First-principles data

- a single Ru adatom at a B step (with a triangular microfacet), with Sn in every third site of its edge, of Ru(0001): PBEsol (remark: functionals disagree on its spin; the added element's arrangement is assumed) shortest distance to an Ru atom at the bottom of the step 2.46 Å, net Bader charge at the bottom of the step -0.06 e, unsigned Hirshfeld atomic spin moment at the foot of the step 0.00 μ_B